With SevenNet-0 (machine-learned potential), we obtain for Rh3NiAl4 in P4/mmm, No. 123 a Voigt–Reuss–Hill shear modulus of 35.91 GPa, an E_VRH of 100.9 GPa, an elastic tensor component C11 of 217.2 GPa, an elastic tensor component C12 of 173.9 GPa, an elastic tensor component C13 of 162.4 GPa and an elastic tensor component C33 of 183.4 GPa.

Calculations on Cr4AgZnSe8 in F-43m with PBEsol+DMFT yield a calculated E_gap of 0.00 eV.

Calculations on ZrAgGe2 in P4/nmm, No. 129 with SCAN (remark: doubtful) yield a DOS near EF (about ±0.2 eV) of 0.446 states/eV per atom.

With SCAN, we obtain for WPd2NiGe2 in P-4m2 a DOS near EF (about ±0.2 eV) of 0.959 states/eV per atom.

With PET-OMat-S (machine-learned potential), we obtain for Ag7Sn2 in P-3m1, No. 164 a volume per atom of 19.4 Å³/atom.

Calculations on MgCdS2 in P-4m2 with MACE-MPA-0 (machine-learned potential) yield an elastic tensor component C44 of 26.33 GPa, a Poisson's ratio (Voigt–Reuss–Hill average) of 0.361, a polycrystalline longitudinal sound velocity of 4.717 km/s, a polycrystalline transverse sound velocity of 2.202 km/s and a θD^el of 253.5 K.

With r²SCAN+rVV10, we obtain for Pb4SnSe5 in R-3m, No. 166 (remark: doubtful: it includes the strain energy of another functional's geometry) an enthalpy of formation of -0.64 eV/atom.

With PET-OMat-S (machine-learned potential), we obtain for SbGa3N4 in Cm, No. 8 a compression modulus of 69 GPa.

Calculations on YLuTa2N4O2 in Fmm2, No. 42 (fixed LaLuTa2N4O2 cell) with HSE06 yield a calculated E_gap of 1.95 eV.

Calculations on BiAsSe3 in P21/m, No. 11 with PET-MAD-S 1.6 (machine-learned potential) (remark: without LO-TO splitting) yield a top zone-centre optical mode of 227 1/cm.

With r2SCAN, we obtain for LaRhGa4Si2 in P4/mmm, No. 123 (fixed LaRhAl4Si2 cell) a mean nearest-neighbour distance of 2.557 Å and a mean distance d_avg of the 9 nearest atoms from the Ga site of 2.778 Å.

Calculations on HfSeTe in P21/m with r²SCAN+D3(BJ) (remark: doubtful: the gap is so narrow that the bands may be crossed or inverted) yield a calculated E_gap of 0.06 eV.

Calculations on Ti4CoAl3 in Cm with HISS yield a DOS near EF (about ±0.2 eV) of 0.451 states/eV per atom.

With HSE06, we obtain for Sc5Ag4Tl in P4/mmm, No. 123 a volume per atom of 20.8 Å³/atom.

With LDA, we obtain for orthorhombic nickel monogermanide (-1.5% [001] uniaxial strain) a DOS near EF (about ±0.2 eV) of 0.278 states/eV per atom.

Calculations on ZrAgSb in Pnma, No. 62 with PET-OMat-S (machine-learned potential) yield a compression modulus of 93 GPa.

With r2SCAN, we obtain for Ba3Ga3Si2SbO14 in P321 an a of 8.504 Å, a unit-cell edge length c of 5.205 Å, a density ρ of 5.211 g cm⁻³ and a mean nearest-neighbour distance of 1.863 Å.

With r²SCAN+rVV10, we obtain for HfPtIn5 in P4/mmm a volume per atom of 21.8 Å³/atom.

With BLYP, we obtain for L1₂-ordered Pt3Ag a calculated E_gap of 0.00 eV.

With r2SCAN, we obtain for Cs2RbNbOF5 in I4mm, No. 107 (-1% biaxial strain parallel to (100)) a DOS near EF (about ±0.2 eV) of 0.551 states/eV per atom, an E_strained − E_unstrained of 1.014 meV atom⁻¹ and a mean biaxial stress (tension positive) of -0.592 GPa.

Calculations on Hg3GeO4 in P1, No. 1 (-1.5% biaxial strain parallel to (100)) with r²SCAN+D3(BJ) yield a calculated Eg (direct) of 2.436 eV.

Calculations on Ag4Cd2SiGeS8 in Pm, No. 6 (-2% biaxial strain parallel to (001)) with r2SCAN (remark: doubtful: two programs disagree under PBEsol) yield a directionally averaged hole effective mass (harmonic mean) of 0.943 mₑ.

With r2SCAN, we obtain for Ge3Si2C in Cm, No. 8 (under 12 GPa pressure) an a of 11.94 Å, a b-axis length of 3.499 Å, a unit-cell edge length c of 5.067 Å, a density ρ of 4.953 g cm⁻³, a mean nearest-neighbour distance of 2.075 Å and a minimum first-shell distance around Ge of 1.965 Å.

Calculations on KIrSe2 in R-3m, No. 166 with optB88-vdW yield an enthalpy of formation of -0.65 eV/atom.